Ru(CO)4 adsorbed on Ru(0001) precovered with 5.9 O per nm², 1.02 nm² cell / rev-vdW-DF2 (remark: this method missed its lab check on clean surfaces) / ΔE$_{ads}$ (negative for stable adsorption): -3.05 eV